Simulation summary

Calculations on Sb4S3 in R-3m (+1% biaxial strain in the (0001) plane) with r²SCAN+rVV10 yield a computed VBM–CBM gap of 0.00 eV. Calculations on CoNi4Al5 in P3m1 (-3.6% biaxial strain in the (0001) plane, other dimensions held) with DFT (r2SCAN) yield a computed VBM–CBM gap of 0.00 eV. Calculations on Ti4N5 in I4/m (+1.8% shear strain between [110] and [001]) with DFT (r2SCAN) yield a mean distance to the closest neighbouring atom of 2.042 Å, a smallest first-neighbour distance of nitrogen of 2.041 Å and a first-shell N bond distance (max.) of 2.205 Å. Calculations on C10H4N2S2 in P-1 with MS2 yield a computed VBM–CBM gap of 2.07 eV. Calculations on Co2Ga3 in P-3m1 (-1% uniaxial strain along [0001]) with DFT (r2SCAN) yield a length of lattice vector a of 3.997 Å, a lattice parameter c of 4.794 Å, a mass density of 8.186 g/cc, a mean distance to the closest neighbouring atom of 2.396 Å, a smallest first-neighbour distance of gallium of 2.395 Å and a first-shell Ga bond distance (max.) of 2.887 Å. Calculations on AgAlPbS4 in C2 with DFT-PBEsol yield a cell volume per atom of 23.4 Å³ per atom. With DFT (r2SCAN), we obtain for ScAu2Zn in Fm-3m a formation energy of -0.66 eV per atom. Calculations on RuNi6Pd2 in Immm with DFT-PBEsol (remark: doubtful) yield a total magnetic moment per atom of 0.56 Bohr magnetons per atom. With rev-vdW-DF2, we obtain for CdAl2GeO6 in P-3m1 a formation energy of -2.19 eV per atom. With DFT (r2SCAN), we obtain for VTa5C6 in C2/m an electronic density of states near the Fermi level (within about 0.4 eV) of 0.369 states/eV per atom. Calculations on Hf3VSe8 in R-3m with MN15-L (remark: doubtful) yield a total magnetic moment per atom of 0.09 Bohr magnetons per atom. With BEEF-vdW, we obtain for La3CeCu2O8 in Amm2 a cell volume per atom of 14.4 Å³ per atom.